| compound | symmetry | system | method | remark | result |
|---|---|---|---|---|---|
| 4H-SiC | P63mc | Pt on Si's site, on the 2b site with 4 C neighbours at a mean 1.89 Å | r²SCAN | the spin is unsure | local moment on the Pt atom (charge 0, in its PAW sphere) 0.63 μB; local moment on the Pt atom (charge -1, in its PAW sphere) 0.98 μB; local moment on the Pt atom (charge -2, in its PAW sphere) 0.69 μB |
| rutile TiO2 | P42/mnm | Pt on Ti's site | r²SCAN | the spin is unsure | local moment on the Pt atom (charge +1, in its PAW sphere) 0.36 μB; local moment on the Pt atom (charge -1, in its PAW sphere) 0.34 μB |